Computed values

According to r²SCAN+rVV10, the etch step (*O)3SiF + MeOH(g) → (*O)2SiF(OCH3) + *OH (MeOH breaking the Si-O back bond) on SiO₂(101) surface in the α-cristobalite phase with a silanol number of 4.9 OH/nm² (single silanols) (lateral cell size: 1.63 nm²) has a pre-reaction highest occupied energy level of the slab with respect to vacuum of -8.21 eV, a vacuum-aligned LUMO level of the starting slab of -1.53 eV and a change in the slab's outward dipole per simulation cell on going from the unreacted surface to the saddle point of 0.31 e Å.

At the PBEsol on HSE06 geometries level, a vacancy on the silicon sublattice next to a substitutional boron impurity at the germanium site in zinc-blende SiGe (#216) (an ordered alloy, charge -1, spin 1, about C3v symmetry, nucleus: Si with 4 Ge at 2.40 to 2.41 Å, 6.17 Å from the atom with the most spin, mean of 3 alike) (remark: the ground state is unsure) shows an atomic spin population (Voronoi partitioning) of 0.012 electrons.

At the rev-vdW-DF2 level, the reaction RhO(MeCp)* → RhO* + (MeCp)* on Rh(211) shows a d(Rh–C) at the transition state for the bond being cleaved of 2.15 Å, a magnitude of the imaginary frequency at the transition state in the rigid-slab approximation of 119 cm⁻¹, a net QTAIM charge on the adsorbate in the transition state of -0.76 e and a zero-point vibrational energy correction to the forward reaction barrier of -0.09 eV.

According to rev-vdW-DF2//r²SCAN+rVV10, the reaction Zr* + 4 F* + 3 Hacac(g) → Zr vacancy + ZrF(acac)3(g) + 3 HF(g) at a top Zr atom (originally bonded to 6 F) on (100) surface of β-ZrF₄ (in-plane supercell area: 1.54 nm2) (remark: r2SCAN+rVV10 missed its lab check on which materials etch) has an energy of the overall reaction per atom removed of 2.66 eV.

According to r2SCAN, a substrate-free layer, 1.27 nm thick, parallel to the (111) plane of CoSi (#198) (asymmetric slab of 20 atomic layers, Co-terminated top surface cut 0.71 Å above the next Si layer) (remark: magnetic here, unlike the bulk, perhaps spuriously; functionals differ widely on its moments) has an electronic density of states at the Fermi energy, N(EF) of 0.149 states/(eV atom).

According to HSE06, a native oxygen interstitial next to a substitutional silicon impurity at the gallium site in InGaZnO₄ (#10) (Ga and Zn ordered in rows, charge 0, spin 1/2, about C1 symmetry, nucleus: O with 1 Si at 1.70 Å and 1 Ga at 1.83 Å, 2.02 Å from the atom with the most spin) (remark: this charge is never the stable one) has an isotropic ¹⁷O HFCC of -71.2 MHz, a ¹⁷O dipolar hyperfine coupling T (A∥ = a_iso + 2T) of -71.6 MHz, a ¹⁷O quadrupole coupling constant of 7.30 MHz, a quadrupole asymmetry parameter of 0.60, an atomic spin population (Voronoi partitioning) of 0.421 electrons and a net s-electron spin within the atom's projector augmented-wave sphere of 0.012 electrons.

According to r²SCAN-D4//ωB97X-D3(BJ), the gas-phase dissociative electron attachment e⁻ + RuCpMe(CO) → RuMe(CO) + Cp⁻ (remark: not checked against measurements) has a thermochemical threshold at 0 K of 1.94 eV.

At the rev-vdW-DF2 level, I substituting for one Si atom at a depth of 5.6 Å in Si-terminated ZrSi₂(021) (axes c < a < b) shows a height of the iodine atom over the uppermost atoms of the pristine surface of -5.48 Å, an off-center displacement of I of 0.13 Å, a distance from the iodine atom to its nearest zirconium neighbor of 2.78 Å, a distance from the iodine atom to its nearest silicon neighbor of 2.83 Å, an I Bader charge of -0.72 e and a largest host-lattice atomic displacement u_max of 0.86 Å.

At the rev-vdW-DF2 level, an ordered monolayer of the carboxylic acid C13H26O2 (R-COOH → RCOO* + H*, R = dodecyl, H* on a surface anion) on clean monoclinic HfO₂(1̄11) (remark: not checked against measurements; a small difference, which magnifies errors) shows a reaction energy per additional molecule as coverage goes from 2.29 to 4.58 nm⁻² (negative if favourable) of -2.5 eV.

According to r²SCAN-D4//ωB97X-D3(BJ), the gas-phase dissociation dmap → (CH3)2NCH2C(O)CH3 + H (parent molecule: 1-dimethylamino-2-propoxyl radical) (remark: not checked against measurements) has an energy required to break the bond at T = 0 K of 0.93 eV.

At the LAK on r²SCAN geometries level, an O atom (bonded to 3 Ga; 3.22 Å from the defect) at an O vacancy (charge +2; the missing O was bonded to 1 In, 2 Ga and 1 Zn; nearest metals Ga at 2.4 Å, Zn at 2.5 Å, In at 2.5 Å, Ga at 2.8 Å and Ga at 3.6 Å) in amorphous 1:2:1 indium-gallium-zinc oxide (remark: such values missed their lab check; a learned potential made the glass) shows an electric quadrupole coupling constant C_Q of the O-17 nucleus of 3.15 MHz.

According to ωB97M-V//ωB97X-D3(BJ), gaseous Mo(C2H5)Cl4 has a ground-state spin degeneracy 2S+1 of 2.